Computed values

We ran r2SCAN on MgCu2Ge2 (I4/mmm) and found that its shear modulus G is 19 GPa and its Young's modulus is 54 GPa.
We ran DD-RSH-CAM with spin-orbit coupling on MgSnP2 (I-42d, tetragonal) and found that its theoretical band gap is 2.29 eV.
When Ca3AsN (Pm-3m) is calculated with HSE06, the theoretical band gap is 1.50 eV.
When AuAl16Ti7O40 (Fmm2) is calculated with r2SCAN (remark: the magnetic order is undecided), the maximum magnetic moment on an individual atom is 0.31 μ_B, the volume magnetization μ_0M is 0.02 T and the E(lowest non-FM order) − E(FM) is 0.0 meV per magnetic atom.
When the Cu16Mg8PtGe7Te32(101) surface (I-42m, tetragonal) is calculated with r2SCAN+rVV10, the surface energy σ is 0.54 J m-2.
We ran r2SCAN+rVV10 on hexagonal ZrO (P-62m, hexagonal) and found that its surface energy γ of the lowest-energy face in its most stable termination is 1.94 J m-2 and its work function of the most stable termination of the lowest-energy surface is 3.22 eV.
When the Er2CdS4(100) surface (Fd-3m, cubic) is calculated with band alignment in G0W0 (on r2SCAN's bands) (remark: 4f levels left out), the E_vac − E_VBM at the G0W0 level is 6.98 eV, the electron affinity from one-shot GW is 4.23 eV, the G₀W₀ band-edge margin for HER at pH 7 is -0.20 eV, the G0W0 driving force for oxygen evolution at pH 7 is 1.72 eV and the lesser of the water reduction and oxidation margins at pH 7 from G_0W_0 band edges of the most stable face is -0.20 eV.
We ran r2SCAN+rVV10 on In2Ti2O7 (Fd-3m, cubic) and found that its cell volume per atom is 11.1 Å^3/atom.
We ran r2SCAN on the (31-1) surface of Hf2ZrO (Cc) and found that its surface energy σ is 2.03 J m-2.
We ran band alignment in G0W0 (on r2SCAN's bands) on the (010) surface of wolframite-type ScTaO4 (P2/c) and found that its E_vac − E_VBM at the G0W0 level is 8.48 eV and its G0W0 electron affinity of the most stable surface is 2.11 eV.
When Pb2ZrTiO6 (P4mm, tetragonal) is calculated with DD-r2SCANH with spin-orbit coupling, the DD-r²SCANH E_g(min. direct) − E_g(fundamental) is 0.47 eV.
We ran r2SCAN on the La2BeGa2O7(301) surface (P-421m, tetragonal) (remark: perhaps lowered by a distortion) and found that its surface energy σ is 1.25 J m-2.